DFT results

* GeCrTe3, sheet, +1.2% biaxial strain in its plane: revPBE largest atomic spin magnetic moment 3.113 Bohr magnetons
* TaSSe, ultrathin sheet, +1% equibiaxial in-plane strain: PBE density of states N(E) averaged over approximately E_F ± 0.2 eV 0.820 states/eV per atom, strain energy 2.833 meV atom⁻¹, mean in-plane stress (σ_xx + σ_yy)/2 (negative in compression) 1.373 N/m
* Hf₃LaBaLiO₉ (No. 156): PBE calculated smallest valence-to-conduction band gap at the same k-point 3.518 eV
* TiHf₂N₃ (No. 71), ε_biax = -1.5% in the (010) plane: PBEsol a 3.078 Å, lattice parameter b 4.439 Å, c-axis length 9.213 Å, mass density 11.79 g/cm^3, average nearest-neighbour interatomic distance 2.158 Å, d_min(Ti–first shell) 2.151 Å